Crystal & Symmetry & Case & Method & Result \\
\hline
Ir₂PdZr & P4/mmm, No. 123 & on the lattice of ZrIr2Ni & HSE12s & mean density of states in a window of roughly ±0.2 eV centred on EF 0.402 states/eV per atom; Fermi-surface average of vF 6.730 10⁵ m/s \\
In4PSb3 & R3m & - & PBEsol & mean density of states in a window of roughly ±0.2 eV centred on EF 0.051 states/eV per atom \\
CN₂Ta₂Zr & I4mm, No. 107 & - & r2SCAN+SOC & mean density of states in a window of roughly ±0.2 eV centred on EF 0.282 states/eV per atom \\
BaSr3Co2Pd2N2 & Fmmm & +1% biaxial strain in the (010) plane, other dimensions held & r2SCAN+SOC & mean density of states in a window of roughly ±0.2 eV centred on EF 0.410 states/eV per atom; strain energy Es 2.762 meV atom⁻¹; average in-plane normal stress (+ tensile, − compressive) 2.090 GPa \\
PtNi2Si4 & R-3m & at 3 GPa & r2SCAN & mean density of states in a window of roughly ±0.2 eV centred on EF 0.252 states/eV per atom \\
AuLu₂Zn & Pm, No. 6 & on the lattice of Y2AuZn & WC & mean density of states in a window of roughly ±0.2 eV centred on EF 0.703 states/eV per atom; Fermi-surface average of vF 3.504 10⁵ m/s \\
Ag₂RuW & Cmcm, No. 63 & - & OFR2 & mean density of states in a window of roughly ±0.2 eV centred on EF 0.561 states/eV per atom \\
RhAlCu4 & P4/mmm & - & PBEsol & mean density of states in a window of roughly ±0.2 eV centred on EF 0.495 states/eV per atom; GH 47.02 GPa; isotropic Young's modulus in the Voigt–Reuss–Hill (VRH) scheme 129.3 GPa; C11 179.5 GPa; C12 169.4 GPa; C13 165.6 GPa \\
Al₃LaPt₄ & R-3m, No. 166 & +1.5% biaxial strain in the (11-20) plane & r2SCAN+SOC & mean density of states in a window of roughly ±0.2 eV centred on EF 0.255 states/eV per atom \\
TaIrAuNi & I-4m2 & - & PBEsol & mean density of states in a window of roughly ±0.2 eV centred on EF 0.437 states/eV per atom; Fermi-surface average of vF 4.617 10⁵ m/s; GH 112.5 GPa; isotropic Young's modulus in the Voigt–Reuss–Hill (VRH) scheme 296.2 GPa; C11 357.1 GPa; C12 236.2 GPa \\
Al₆CaPd & P4/mmm, No. 123 & -2.4% biaxial strain in the (001) plane, other dimensions held & HISS & mean density of states in a window of roughly ±0.2 eV centred on EF 0.238 states/eV per atom; strain energy Es 13.52 meV atom⁻¹; average in-plane normal stress (+ tensile, − compressive) -4.736 GPa \\
Co₂NiSi₆ & P-3m1, No. 164 & - & PBEsol & mean density of states in a window of roughly ±0.2 eV centred on EF 0.222 states/eV per atom \\
GaMoTa & I4mm, No. 107 & - & LDA & mean density of states in a window of roughly ±0.2 eV centred on EF 0.380 states/eV per atom; Fermi-surface average of vF 3.794 10⁵ m/s \\
GaTi₃Zn₂ & P4/mmm, No. 123 & +1.5% biaxial strain in the (001) plane, other dimensions held & r2SCAN & mean density of states in a window of roughly ±0.2 eV centred on EF 0.927 states/eV per atom; strain energy Es 5.431 meV atom⁻¹; average in-plane normal stress (+ tensile, − compressive) 3.590 GPa \\
ReSiTa & P-62m, No. 189 & - & r2SCAN & mean density of states in a window of roughly ±0.2 eV centred on EF 0.623 states/eV per atom \\
MoSi2-type AlAu₂ & I4/mmm, No. 139 & +0.8% uniaxial strain along [110] & HSE06 & mean density of states in a window of roughly ±0.2 eV centred on EF 0.210 states/eV per atom; Fermi-surface average of vF 13.03 10⁵ m/s; strain energy Es 0.291 meV atom⁻¹; uniaxial normal stress (compression negative) 0.662 GPa \\
IrLiMgSn & F-43m, No. 216 & - & HSE06 & mean density of states in a window of roughly ±0.2 eV centred on EF 0.337 states/eV per atom; Fermi-surface average of vF 9.438 10⁵ m/s; GH 51.89 GPa; isotropic Young's modulus in the Voigt–Reuss–Hill (VRH) scheme 135.1 GPa; C11 147.3 GPa; C12 96.83 GPa \\
CoSi & R-3m, No. 166 & - & r2SCAN & mean density of states in a window of roughly ±0.2 eV centred on EF 0.704 states/eV per atom; Fermi-surface average of vF 3.744 10⁵ m/s; Drude plasma energy ħω_p averaged over directions 5.542 eV; ρ × λ (directional average) 7.577 10⁻¹⁶ Ω m² \\
Cs₂F₄Nb & I4/mmm, No. 139 & - & LDA & mean density of states in a window of roughly ±0.2 eV centred on EF 0.685 states/eV per atom \\
MoTa₂W & P4/mmm, No. 123 & - & optB88-vdW & mean density of states in a window of roughly ±0.2 eV centred on EF 0.691 states/eV per atom; Fermi-surface average of vF 6.571 10⁵ m/s \\
Au₂Nb₃ & I4/mmm, No. 139 & +3% uniaxial strain along [100] & BLYP & mean density of states in a window of roughly ±0.2 eV centred on EF 0.745 states/eV per atom; strain energy Es 6.118 meV atom⁻¹; uniaxial normal stress (compression negative) 3.426 GPa \\
Cu2VS4 & P-42m & +0.8% biaxial strain in the (001) plane & optB88-vdW & mean density of states in a window of roughly ±0.2 eV centred on EF 0.802 states/eV per atom; strain energy Es 0.867 meV atom⁻¹; average in-plane normal stress (+ tensile, − compressive) 0.737 GPa \\
CHf₂N₂Zr & P3m1, No. 156 & -1.5% uniaxial strain along [11-20] & HSE12s & mean density of states in a window of roughly ±0.2 eV centred on EF 0.224 states/eV per atom; strain energy Es 4.038 meV atom⁻¹; uniaxial normal stress (compression negative) -7.454 GPa \\
Hf2PdAl3 & R-3m & - & r2SCAN & mean density of states in a window of roughly ±0.2 eV centred on EF 0.739 states/eV per atom \\